We ran HSE06 at r2SCAN's lattice on a defect pair of antisite C on the Si sublattice and H in an interstitial position (C_Si–H_i) in beta-SiC (3C, q = +1, C_3v) and found that its d_min(H–C) at the defect (90-atom host supercell, 1 k-point) is 1.083 angstrom and its mean C–C distance (defect C to 3 neighbours, 90-site cell, 1 k-point) is 1.532 angstrom.